First-principles data

Compound & System & Method & Mean length of the stretching bonds [Å] \\
\hline
hydroxyl-terminated monoclinic HfO$_{2}$($\bar{1}$11) with 2.3 terminal and 2.3 bridged OH per nm² & band of the O-H stretch of OH bonded to Hf (one mode per cell) at the reacting site before the step O-H* + AlMe3 → O-AlMe2* + CH4, 1.3 nm² cell & rev-vdW-DF2 & 0.972 \\